- 15R-ZnS, (11-20) surface plane, 5.8 Å thick film: PBE E_vac − E_CBM 3.56 eV [experimental value: ZnS (phase not stated): electron affinity 3.9 eV (300 K)]
- HfS2, two-dimensional (2D) nanosheet: PBE E_vac − E_CBM 6.02 eV